Simulation summary

We ran PBEsol ΔSCF on r2SCAN geometries on Cl on C's site next to Sc on Si's site in 4H-SiC (space group P63mc) (4H polytype, charge -2, on the C site with 4 Si at 1.88 to 1.90 Å and the Si site with 4 C at 1.88 to 1.89 Å, atom: Cl with 3 Si at 2.12 to 2.57 Å and 1 Sc at 2.31 Å, part of the defect) (remark: such values missed their lab check, which had only other elements) and found that its core-level Cl 2p binding-energy shift (relative to Cl on C's site at charge +3) is -2.95 eV.